{"formula": "Ge₃Si₃N₈", "sg": "P6̄", "xc": "GLLB-SC", "remark": "doubtful", "hole mass (harmonic mean over directions) [m_e]": 9.058}